Computed values

rev-vdW-DF2//r²SCAN+rVV10 predicts that the reaction Br(g) → Br(surface) on rearranged form of bare C54-TiSi2(001), after adsorbing 0.6 Br per nm² (1.57 nm² cell) (remark: not checked against measurements; a rebuilt layer, which a real surface needn't reach) has a mean differential reaction energy over the range from zero to this coverage of -3.51 eV. r²SCAN+rVV10 predicts that the reaction N(surface) + 3/2 Cl2(g) → 3 Cl(surface) + 1/2 N2(g) on initially bare ZrN(100), after replacing 1.2 N per nm² by 3 Cl each (0.84 nm² cell) (remark: not checked against measurements) has a mean differential reaction energy over the range from zero to this coverage of -6.80 eV. r²SCAN+rVV10 gives the reaction O(surface) + 2 HCl(g) → 2 Cl(surface) + H2O(g) on initially clean amorphous Al2O3 with 7.2 O atoms per nm² each replaced by 2 Cl (1.11 nm² supercell) (remark: not checked against measurements; a rebuilt layer, which a real surface needn't reach; one patch of a glass that a learned potential made) an average reaction energy from 5.4 per nm² to this coverage of 0.13 eV. r²SCAN+rVV10 predicts that the reaction Cl(g) → Cl(surface) on initially unpassivated iridium (100) surface with chlorine adsorbed to an areal density of 13.6 atoms/nm² (1.18 nm² supercell) (remark: this method missed its lab check; a rebuilt layer, which a real surface needn't reach) has a mean differential reaction energy over the range from zero to this coverage of -2.90 eV. rev-vdW-DF2//r²SCAN+rVV10 gives the reaction H2O(g) → O(surface) + H2(g) on Ge(111), with one H on each top Ge atom, after adsorbing 14.4 O per nm² (1.25 nm² cell) (remark: r2SCAN+rVV10 missed its lab check on metals; a rebuilt layer, which a real surface needn't reach) a mean differential reaction energy over the range from zero to this coverage of -0.03 eV. RPBE//r²SCAN+rVV10 gives the reaction Cl(g) → Cl(surface) on initially unpassivated palladium (100) surface with chlorine adsorbed to an areal density of 6.6 atoms/nm² (1.21 nm² supercell) (remark: r2SCAN+rVV10 missed its lab check; its electronic state is in doubt; r2SCAN+rVV10's magnetism here may be an artefact) a mean differential reaction energy over the range from zero to this coverage of -2.49 eV. (RPA+rSE)@PBEsol//r²SCAN+rVV10 predicts that the reaction 1/2 H2(g) → H(surface) on H adsorbed on clean GaN(10-10), coverage 2.0 nm⁻² (0.99 nm² supercell) (remark: not checked against measurements) has a mean differential reaction energy over the range from zero to this coverage of -0.83 eV. r²SCAN+rVV10 predicts that the reaction O(g) → O(surface) on initially clean NiSi(010) (Pnma setting, b the shortest axis) after adsorption of 3.5 O/nm² (1.13 nm² supercell) (remark: not checked against measurements; a rebuilt layer, which a real surface needn't reach; the starting surface has a lower form) has a mean differential reaction energy over the range from zero to this coverage of -6.71 eV. r²SCAN+rVV10 predicts that the reaction O(surface) + H2S(g) → S(surface) + H2O(g) on initially bare α-quartz SiO2(0001), closed by siloxane bridges, after replacing 1.4 O per nm² by S (1.44 nm² supercell) (remark: not checked against measurements) has a mean differential reaction energy over the range from zero to this coverage of 1.66 eV and an average reaction energy from 0.7 per nm² to this coverage of 1.64 eV. r²SCAN+rVV10 gives the reaction 1/2 O2(g) → O(surface) on initially bare CoSi2(111), ending in a Si-Co-Si trilayer, after adsorbing 16.4 O per nm² (1.10 nm² cell) (remark: not checked against measurements; a rebuilt layer, which a real surface needn't reach; the slab may be too thin) a mean differential reaction energy over the range from zero to this coverage of -4.26 eV and an average reaction energy from 12.8 per nm² to this coverage of -4.68 eV. HSE06//r²SCAN+rVV10 predicts that the reaction 1/2 Cl2(g) → Cl(surface) on initially bare diamond(100), with symmetric dimers (2×1), after adsorbing 15.8 Cl per nm² (1.01 nm² cell) (remark: r2SCAN+rVV10 missed its lab check on metals; a rebuilt layer, which a real surface needn't reach; r2SCAN+rVV10's magnetism here may be an artefact) has a mean differential reaction energy over the range from zero to this coverage of -0.75 eV and an average reaction energy from 11.9 per nm² to this coverage of 0.59 eV. RPBE//r²SCAN+rVV10 predicts that the reaction O(surface) + F2(g) → 2 F(surface) + 1/2 O2(g) on anatase TiO2(001) following replacement of oxygen by fluorine on the bare surface, 7.0 O/nm² removed and 2 F added per O (1.28 nm² supercell) (remark: not checked against measurements; the starting surface has a lower form) has a mean differential reaction energy over the range from zero to this coverage of -4.42 eV. r²SCAN+rVV10 predicts that the reaction Cl(g) → Cl(surface) on initially unpassivated gold (100) surface with chlorine adsorbed to an areal density of 8.9 atoms/nm² (1.34 nm² supercell) (remark: this method missed its lab check; a rebuilt layer, which a real surface needn't reach) has a mean differential reaction energy over the range from zero to this coverage of -2.48 eV. RPBE//r²SCAN+rVV10 predicts that the reaction 1/2 H2(g) → H(surface) on H/ZnO(10-10) (wurtzite, 4.5 H nm⁻² on the clean surface) (1.34 nm² supercell) (remark: not checked against measurements) has a mean differential reaction energy over the range from zero to this coverage of -0.25 eV and an average reaction energy from 1.5 per nm² to this coverage of -0.27 eV. rev-vdW-DF2//r²SCAN+rVV10 gives the reaction HBr(g) → Br(surface) + 1/2 H2(g) on initially bare Rh(111), after adsorbing 1.3 Br per nm² (0.75 nm² cell) (remark: r2SCAN+rVV10 missed its lab check; its electronic state is in doubt; r2SCAN+rVV10's magnetism here may be an artefact) a mean differential reaction energy over the range from zero to this coverage of -1.71 eV. rev-vdW-DF2//r²SCAN+rVV10 gives the reaction OH(surface) + 1/2 Cl2(g) → Cl(surface) + 1/2 O2(g) + 1/2 H2(g) on OH-terminated Si(111) (one OH per top Si) with 0.9 OH per nm² replaced by Cl (1.15 nm² supercell) (remark: r2SCAN+rVV10 missed its lab check on metals) a mean differential reaction energy over the range from zero to this coverage of 1.35 eV. HSE06//r²SCAN+rVV10 predicts that the reaction 1/2 Cl2(g) → Cl(surface) on initially bare 4H-SiC(11-20), after adsorbing 1.9 Cl per nm² (1.07 nm² cell) (remark: r2SCAN+rVV10 missed its lab check on metals) has a mean differential reaction energy over the range from zero to this coverage of -2.13 eV. RPBE//r²SCAN+rVV10 predicts that the reaction O(g) → O(surface) on initially unpassivated niobium (110) surface with oxygen adsorbed to an areal density of 26.1 atoms/nm² (0.92 nm² supercell) (remark: r2SCAN+rVV10 missed its lab check; a rebuilt layer, which a real surface needn't reach) has a mean differential reaction energy over the range from zero to this coverage of -6.68 eV. RPA@PBEsol//r²SCAN+rVV10 gives the reaction HF(g) → HF(surface, split or whole) on structurally rearranged, initially clean (001) face of monoclinic ZrO2 that has adsorbed 5.6 HF molecules per square nanometer (1.07 nm² supercell) (remark: not checked against measurements; a rebuilt layer, which a real surface needn't reach) a mean differential reaction energy over the range from zero to this coverage of -1.92 eV. r²SCAN+rVV10 gives the reaction N(g) → N(surface) on initially unpassivated ruthenium (10-10) surface with nitrogen adsorbed to an areal density of 2.2 atoms/nm² (0.92 nm² supercell) (remark: this method missed its lab check; r2SCAN+rVV10's magnetism here may be an artefact) a mean differential reaction energy over the range from zero to this coverage of -5.59 eV. RPBE//r²SCAN+rVV10 gives the reaction NH2(surface) + 1/2 Br2(g) → Br(surface) + 1/2 N2(g) + H2(g) on β-Si3N4(10-10) terminated by 4.5 NH2 and 4.5 NH per nm², after substitution of 1.5 NH2 per nm² by Br (1.32 nm² supercell) (remark: not checked against measurements) a mean differential reaction energy over the range from zero to this coverage of 0.17 eV. r²SCAN+rVV10 gives the reaction Br(g) → Br(surface) on initially bare Si0.5Ge0.5(100), with buckled dimers (p(2×2)), after adsorbing 9.8 Br per nm² (1.23 nm² cell) (remark: this method missed its lab check on metals; a rebuilt layer, which a real surface needn't reach; one random arrangement of the alloy) a mean differential reaction energy over the range from zero to this coverage of -2.97 eV. rev-vdW-DF2//r²SCAN+rVV10 gives the reaction HCl(g) → HCl(surface, split or whole) on initially bare InP(110), after adsorbing 8.2 HCl per nm² (1.47 nm² cell) (remark: r2SCAN+rVV10 missed its lab check on metals; a rebuilt layer, which a real surface needn't reach) an average reaction energy from 6.1 per nm² to this coverage of -0.73 eV. (RPA+rSE)@PBEsol//r²SCAN+rVV10 predicts that the reaction HBr(g) → HBr(surface, split or whole) on initially bare tetragonal SrTiO3(001), SrO-ended, after adsorbing 2.5 HBr per nm² (1.21 nm² cell) (remark: not checked against measurements; rSE may overbind here) has a mean differential reaction energy over the range from zero to this coverage of -2.33 eV.